At the r2SCAN+rVV10 level, the neutral V(O) defect (next to 1 Hf and 1 Zr) in ordered Hf0.75Zr0.25O2 (space group I-42m) (relative to the pure elements, supercell of 24 atoms) (remark: doubtful: it includes the strain energy of another functional's geometry) shows a formation enthalpy of 6.57 eV.
According to r2SCAN meta-GGA, a neutral Se vacancy (site 3 of 4) in Cd3HgSe4 (space group Pm) (32-atom cell, from the pure elements) has a formation enthalpy of 1.96 eV.
According to r2SCAN+D3(BJ)-ATM, the neutral Li(Na) defect in ordered KNa0.5Li0.5Te (space group P-4m2) (relative to the pure elements, supercell of 48 atoms) has a formation enthalpy of -0.28 eV.
At the DFT (PBEsol) level, the neutral Ru(Ti) defect in RuTi2B2 (space group P4/mbm) (relative to the pure elements, supercell of 30 atoms) shows a formation enthalpy of 2.28 eV.
At the SOGGA level, a neutral O vacancy in Lu5Sn3O (space group Fmmm) (36-atom cell, from the pure elements) (remark: doubtful: it includes the strain energy of another functional's geometry) shows a formation enthalpy of 6.24 eV.
At the DFT-LDA level, the neutral V(La) defect (site 2 of 2) in ScYLa2O6 (space group Pm) (relative to the pure elements, supercell of 30 atoms) (remark: doubtful: it includes the strain energy of another functional's geometry) shows a formation enthalpy of 11.30 eV.
At the r2SCAN+rVV10 level, the neutral V(Cu) defect in CuCo7 (space group Fm-3m) (32-atom cell, Cu-rich growth conditions) shows a formation enthalpy of 1.33 eV.
According to SevenNet-0 (machine-learned potential), the neutral V(Sr) defect (site 1 of 2) in Sr3GeSe4 (space group Pmn21) (relative to the pure elements, supercell of 32 atoms) has a formation enthalpy of 4.19 eV.
At the r2SCAN+SOC level, the neutral V(In) defect in InTi2N (space group R3m) (relative to the pure elements, supercell of 28 atoms) shows a formation enthalpy of 1.84 eV.
According to rSCAN, the neutral N(i) defect in La4B2N5 (space group C2/m) (relative to the pure elements, supercell of 33 atoms) (remark: doubtful: it includes the strain energy of another functional's geometry) has a formation enthalpy of 0.40 eV.
At the optB88-vdW level, the neutral V(Pd) defect (5-fold site) in RhPd3Y2Ge4 (space group P-4m2) (relative to the pure elements, supercell of 40 atoms) (remark: doubtful: it includes the strain energy of another functional's geometry) shows a formation enthalpy of 1.08 eV.
According to r2SCAN meta-GGA, a neutral Cu-on-S antisite in CsCu3S2 (space group P-3m1) (36-atom cell, from the pure elements) has a formation enthalpy of 4.76 eV.